DFT results

We ran HSE12s on the (110) facet of orthorhombic gallium arsenate (GaAsO4) (space group C2221) (10.0 Å film) and found that its theoretical lowest direct band-gap energy E_dir is 5.289 eV.
We ran r2SCAN meta-GGA on the (110) surface of TiPdZnAl (space group F-43m) (10.9 Å film) and found that its near-Fermi-level density of states (DOS, window half-width ≈ 0.2 eV) is 0.356 states/eV per atom.
We ran DFT (PBEsol) on a (11-20)-oriented rhombohedral IrKS2 surface (space group R3m) (9.2 Å film) and found that its IP is 3.44 eV.
When a 2D slab of PtSnHfS6 is calculated with r2SCAN meta-GGA, the IP is 6.89 eV.
We ran WC on palladium (Pd) and found that its near-Fermi-level density of states (DOS, window half-width ≈ 0.4 eV) is 1.806 states/eV per atom.
When Y substituting for La in Ba2LaRuO6 (space group R-3) (1 in 4) is calculated with optPBE-vdW (remark: not the ground state; doubtful: the moment doesn't fit the electron count, so bands are partly filled on this k-mesh), the net magnetic moment of the simulation cell (spin only) is 8.754 μ_B and the largest atomic spin magnetic moment is 1.849 μ_B.
When the (100) surface of YTaGe (space group P4/nmm) (6.0 Å film) is calculated with HSE06 hybrid DFT (remark: doubtful: it includes the strain energy of another functional's geometry), the E_surf is 1.99 J/m2.
We ran r2SCAN meta-GGA on Pb substituting for V in rutile VO2 (space group P42/mnm) (1 in 8) and found that its near-Fermi-level density of states (DOS, window half-width ≈ 0.4 eV) is 0.349 states/eV per atom, its spin polarization near E_F is 98.33 %, its net magnetic moment of the simulation cell (spin only) is 7 μ_B and its largest atomic spin magnetic moment is 1.076 μ_B.
We ran TASK on tetragonal Mn3TaTi2 (space group P4/mmm) and found that its near-Fermi-level density of states (DOS, window half-width ≈ 0.2 eV) is 0.865 states/eV per atom.
When a neutral Hf-site vacancy (V_Hf) (site 1 of 2) in tetragonal Fe4TaHf3 (space group P4/mmm) (32-atom cell, from the pure elements) is calculated with r2SCAN meta-GGA (remark: doubtful), the energy of formation is 4.17 eV.
We ran HSE06 hybrid DFT on SnZrGe2O7 (space group C2) and found that its a-axis lattice constant is 7.203 Å, its cell length b is 8.810 Å and its c is 4.862 Å.
When monoclinic Mg2GeSi2O8 (space group C2/m) is calculated with r2SCAN meta-GGA, the heat of formation is -2.71 eV per atom.